First-principles data

LDA run on rock-salt CsF (Fm-3m), (110) surface, 12.6 Å film finished: ionisation energy = 5.50 eV
r2SCAN run on CdZnO2 (Cm), (010) surface, 6.8 Å film finished: ionisation energy = 5.99 eV